Computed values

[PET-OMAD-S+D3(BJ) (machine-learned potential)] SbH₄I (P4/nmm, tetragonal): shear modulus (VRH average) = 9.66 GPa, Hill-averaged Young's modulus = 25.03 GPa, elastic stiffness c11 = 33.24 GPa, elastic stiffness c12 = 8.64 GPa, elastic stiffness c13 = 16.64 GPa, elastic stiffness c33 = 35.40 GPa
[PET-OMat-S (machine-learned potential)] Hf₂Ni₃CuAl₂ (P3m1, trigonal), (112̄0) surface, 4.1 Å thick layer: E_surf = 1.92 J/m2
[r2SCAN] Zn₂CdTe₃ (Cmc2₁, orthorhombic): calculated largest gap near EF = 1.576 eV, calculated HOMO-LUMO energy gap ΔEHL = 1.576 eV
[HSE06] CsScS₂ (R3m, rhombohedral), point defect P_S (site 2 of 2), sublattice concentration 1/14: calculated largest gap near EF = 1.136 eV, calculated HOMO-LUMO energy gap ΔEHL = 1.036 eV, total spin moment per cell = 1 μ_B, maximum atom-resolved spin moment = 0.504 μ_B
[r2SCAN] BaMg2Ag4Zn (R-3m), (11-20) surface, 11.5 Å film: E_surf = 0.70 J/m2
[LDA] AuCu4 (Immm), (010) surface, 5.3 Å film: E_surf = 2.20 J/m2 [experiment: Cu0.8Au0.2 (alloy): mean surface energy 1.16 J/m² (1123 K)]
[HSE06] Al₄HfZr₂C₆ (R3̄m, rhombohedral), (0001) surface, 16.3 Å thick layer: electronic density of states near the Fermi level (within about 0.2 eV) = 0.128 states/eV per atom
[r2SCAN] SrCuGe (P4/nmm, tetragonal), point defect Sr_Cu×, 24-atom simulation cell: electronic density of states near the Fermi level (within about 0.4 eV) = 0.537 states/eV per atom